Simulation summary

We ran PBE0-D3(BJ) on the gas-phase reaction In(vinyl)Cl2 → InHCl2 + C2H2 and found that its magnitude of the imaginary frequency at the transition state is 959 1/cm, its C···H separation in the TS structure for the bond undergoing scission is 1.768 Å, its In···C separation in the TS structure for the bond undergoing scission is 2.296 Å and its r‡(In···H), forming is 1.819 Å.

We ran ωB97X-D3(BJ) on gaseous BCl2(PH3)⁺ (singlet, cation of: dichloro(phosphine)boron) and found that its zero point energy (ZPE) is 0.948 eV and its ω_max (harmonic) is 2581 1/cm.